First-principles data

Task: estimate the HSE06 result for substitutional O (O_C) in diamond (C) (charge state -1, 1 unpaired electron) (remark: rough, as its spin state depends on the k-points).
Answer: separation between the oxygen atom and each of its 2 nearest carbon atoms 1.38 Å, O–C bond-stretching stiffness for each of the 2 C atoms closest to O 20.8 eV/Å², separation between oxygen and its 3rd closest neighbouring carbon atom 2.00 Å, O–C stretching force constant for the 3rd nearest C atom 7.5 eV/Å², O–C distance (4th nearest C atom) 2.11 Å and spring constant along the line from oxygen to the 4th closest carbon atom 10.4 eV/Å²